DFT results

trigonal Ta2Ti3C4 in P-3m1, trigonal by DFT (r2SCAN) -> shear modulus μ 187 GPa, elastic modulus 452 GPa
Ba2Lu2O5 in Pbam by DFT (r2SCAN) -> shear modulus μ 42 GPa, elastic modulus 109 GPa
trigonal Ru2InO6 in P321, trigonal by DFT (r2SCAN) -> shear modulus μ 97 GPa, elastic modulus 255 GPa
hexagonal Ru3LuB2 in P6/mmm, hexagonal by DFT (r2SCAN) -> shear modulus μ 114 GPa, elastic modulus 296 GPa
orthorhombic PtBaSi2 in Pmmn, orthorhombic by DFT (r2SCAN) -> shear modulus μ 31 GPa, elastic modulus 81 GPa
pyrochlore Zr2Bi2O7 by DFT (r2SCAN) -> shear modulus μ 77 GPa, elastic modulus 199 GPa
trigonal VTiGeC in P-3m1, trigonal by DFT (r2SCAN) -> shear modulus μ 121 GPa, elastic modulus 297 GPa
trigonal Ga3Fe2Mn4 in P-3m1, trigonal by DFT (r2SCAN) -> shear modulus μ 44 GPa, elastic modulus 115 GPa
half-Heusler BiPdGd by DFT (r2SCAN) -> shear modulus μ 40 GPa, elastic modulus 104 GPa; vs expt.: Young's modulus = 102 GPa (half-Heusler, polycrystal, PEM)
LiRhO2 in Fd-3m by r2SCAN+rVV10 -> shear modulus μ 54 GPa, elastic modulus 144 GPa
hexagonal Cu9Mn3Gd2P7 in P-6, hexagonal by DFT (r2SCAN) -> shear modulus μ 59 GPa, elastic modulus 152 GPa
orthorhombic Zr4C3O in Cmmm, orthorhombic by DFT (r2SCAN) -> shear modulus μ 164 GPa, elastic modulus 396 GPa
antiperovskite TlTi3C by DFT (r2SCAN) -> shear modulus μ 81 GPa, elastic modulus 208 GPa
pseudocubic Si3P4 in P-43m, cubic by r2SCAN+rVV10 -> shear modulus μ 62 GPa, elastic modulus 148 GPa
monoclinic Rh15NiMn16Si16 in Cm, monoclinic by DFT (r2SCAN) -> shear modulus μ 76 GPa, elastic modulus 197 GPa
monoclinic ScLuSiO5 in C2/c, monoclinic by DFT (r2SCAN) -> shear modulus μ 74 GPa, elastic modulus 185 GPa